Simulation summary

* gas-phase protolysis Ru(Me-amd)2(CO)2 + (CH3)2NNH2 → Ru(CH3N(CH3)NH)(Me-amd)(CO)2 + HMe-amd, HMe-amd: N,N'-dimethylacetamidine, Me-amd: N,N'-dimethylacetamidinate: ωB97X-D3(BJ) r_Ru–N (new bond in product 1) 2.05 Å, Ru–N Mayer bond order in the first product (new bond) 1.10, charge on Ru in the first product from Hirshfeld population analysis 0.39 e, interatomic distance R(H-N) of the newly created bond in the second product 1.00 Å, Mayer bond order between the newly bonded H and N atoms in the second product 0.97